Calculated properties

DFT (LDA) gives an α-In2Se3-type monolayer of Ga2S3 (at -1% biaxial strain, in a form that is polar, but stacked as AbBaC, on the polar form's lattice) (remark: not checked against measurements) an E − E_polar of 10.31 meV per 5-atom cell. DFT-PBEsol gives an α-In2Se3-type monolayer of In2Se3 (in a form that is polar, but stacked as AbBaC, on its own relaxed lattice) (remark: not checked against measurements) an E − E_polar of 8.99 meV per 5-atom cell. HSE06 on r2SCAN+rVV10 geometries predicts that a Ga2Se3 monolayer (α-In2Se3 prototype) (at -1% biaxial strain, in a form with sixfold metals and the middle anion centred (AbCaB), on the polar form's lattice) (remark: not checked against measurements) has an E − E_polar of 468.04 meV per 5-atom cell.